First-principles data

HSE06 ΔSCF on r2SCAN+rVV10 geometries predicts that an F atom (in C5HF6O2; bonded to C; F-C 1.33 Å; one of 3 alike) of reacted hexafluoroacetylacetone (enol) (split into C5HF6O2 (on Hf) and H (on O)) on fluorinated monoclinic HfO2(001), with 7.6 bridging F per nm² (coverage 0.95 per nm²) (remark: its lab check passed, but had no case like this; one of several forms of this termination; the surface is metastable, as it has a lower form; other products may be lower) has a BE(F 1s) relative to E_vac of the surface prior to adsorption (single-line experimental calibration) of 693.87 eV.